Computed values

With rev-vdW-DF2, we obtain for Ta substituting for Zr in Zr4PtGa (space group I422) (1 in 16) a density of states N(E) averaged over approximately EF ± 0.4 eV of 1.066 states/eV per atom.
With MS0, we obtain for the (11-20) NdTlSe2 surface (space group R-3m) (4.2 Å slab) (remark: not the ground state) a max. atomic spin moment ms of 2.615 μB.
Calculations on Ba2SiSe3S (space group P21) with HSE06 yield a ΔE_mix vs. P21/m Ba2SiSe4 and P21/m Ba2SiS4 of -4.845 meV per atom.
Calculations on Pb substituting for Al in Mg6GaAl (space group P4/mmm) (1 in every 4 substituted) with SCAN+rVV10 (remark: doubtful: it includes the strain energy of another functional's geometry) yield a substitution energy E_sub of -0.70 eV.